Q: What does r2SCAN meta-GGA give for RbAlMo₂O₈ (P-3m1)?
A: The volume is 17 Å³/atom.